DFT results

- hexagonal Al6ScY2 [P6/mmm]: HSE (remark: without LO-TO splitting) maximum zone-center phonon frequency (no LO-TO splitting) 406 cm⁻¹
- cubic Na3TeF [Pm-3m], at 6 GPa: GGA-PBEsol V/N 18 Å3/atom
- tetragonal Sc4SiSe3 [I4/mmm]: DFT-LDA V/N 19 Å3/atom
- Ti2C [P-31m], on the lattice of W2C: rSCAN DOS within ~0.2 eV of EF 1.030 states/eV per atom
- tetragonal V3S2 [I4/mmm], at 6 GPa: r²SCAN+D3(BJ) (remark: without LO-TO splitting) maximum zone-center phonon frequency (no LO-TO splitting) 426 cm⁻¹
- tetragonal NbTaTi [I4mm]: AM05 DOS within ~0.2 eV of EF 1.785 states/eV per atom, mean magnitude of the group velocity on the Fermi surface 3.251 10⁵ m/s
- monoclinic Al3InAsSb3 [Pm]: r²SCAN formation energy from the elements -0.3 eV/atom
- cubic PdCs2H6 [Fm-3m], at 3 GPa: PBEsol+DMFT largest long-lived d-shell local moment in the paramagnetic state 0.000 μ_B, largest equal-time local magnetic moment of any d shell 0.836 μ_B
- tetragonal Li2RbCsS2 [P4mm]: SG4 ε(0) 9
- orthorhombic ZnAuCsTe2 [Cmme]: sX-LDA theoretical VBM–CBM gap 2.1 eV
- WV3N4 [P3m1]: MS0 V/N 11 Å3/atom
- Zn3SSeTe [Cm], +1.12% shear strain between [001] and [010]: GGA-PBEsol softest optical mode frequency at q = 0 (negative if unstable) 59.47 cm⁻¹
- Hf3CO2 [I4/mmm]: SevenNet-l3i5 (machine-learned potential) formation energy from the elements -1.8 eV/atom
- trigonal Al2In2NSb3 [P3m1]: PET-MAD-S 1.6 (machine-learned potential) elastic modulus C44 20.55 GPa, Poisson's ratio νH in the Hill approximation 0.329, calculated Vickers hardness (empirical relation) 3.226 GPa, polycrystalline longitudinal elastic wave velocity vl 4.057 km s⁻¹, polycrystalline transverse sound velocity 2.046 km s⁻¹, Debye characteristic temperature from elastic data 227.8 K
- Cs2RbKH4 [Cmmm]: PET-OMat-S (machine-learned potential) polycrystalline transverse sound velocity 1.695 km s⁻¹, Debye characteristic temperature from elastic data 180.0 K
- rhombohedral Zn4CdSe5 [R3m], -2.25% biaxial strain in the (0001) plane: GGA-PBEsol (remark: without LO-TO splitting) maximum zone-center phonon frequency (no LO-TO splitting) 245 cm⁻¹